Within rev-vdW-DF2, the band of the Si-O stretch of OH bonded to Si (the higher in wavenumber of 2 such; 2 modes per cell) at the reacting site after the step O-H* + SiMe3(NC4H8) → O-SiMe2(NC4H8)* + CH4 on amorphous SiO2 with 4.1 OH/nm² (1.5 nm² cell) (remark: one small patch, and a learned potential made the glass; the product may have lower forms) is found to have an average interatomic distance in the bonds that stretch of 1.617 Å.